Crystal & Method & Ti–N bond length in the adsorbate [Å] & N–H bond length in the adsorbate [Å] \\
\hline
Ti(HBr)(NH)Br$_{3}$ on N/Ti-terminated TiN(100) & rev-vdW-DF2 & 1.84 & 1.02 \\